{"formula": "Cu2Sb-type MnAlGe", "sg": "P4/nmm", "case": "(001) surface, 11.7 Å film", "xc": "DFT (PBEsol)", "magnetic moment [μB per atom]": 0.70}
{"formula": "Co-Pd compound CoPd", "sg": "Pmmn", "xc": "PET-OMat-S (machine-learned potential)", "volume [Å³ per atom]": 13.3}